Computed values

We ran transition-state theory on optB88-vdW//r²SCAN+rVV10 (no better than guessing on published processes) on the initial uptake of MoO2Cl2 after the inhibitor bis(dimethylamino)dimethylsilane (100 Pa; a full layer wherever it stays) on bare Mo(110) versus AlN(0001), with NH<sub>2</sub> on three in four of the top Al atoms and NH<sub>3</sub> on the rest (at 10 Pa precursor) (remark: r2SCAN+rVV10 missed its lab check on sticking probabilities; first steps on ideal surfaces, not a film's selectivity; the limits are for a further step that takes 1 s or no time; this approach missed its lab check on selectivity; uptake on AlN is rough; uptake on Mo(110) is rough) and found that its lower limit of log10 of the uptake rate on Mo(110) over that on AlN (250 °C) is 3.0, its lower limit of log10 of the uptake rate on Mo(110) over that on AlN (400 °C) is 3.7, its lower limit of log10 of the uptake rate on Mo(110) over that on AlN (550 °C) is 4.0, its upper limit of log10 of the uptake rate on Mo(110) over that on AlN (250 °C) is 6.0, its upper limit of log10 of the uptake rate on Mo(110) over that on AlN (400 °C) is 5.9 and its upper limit of log10 of the uptake rate on Mo(110) over that on AlN (550 °C) is 5.9.